{"compound": "Cl at the Σ3 (112)[1-10] symmetric tilt grain boundary in bcc W", "system": "substituting on the most open W site, one solute atom per 0.74 nm²", "method": "r²SCAN", "remark": "this method missed its lab check", "solute segregation energy, referenced to a substitutional site in bulk W (negative values favour segregation) [eV]": -0.20}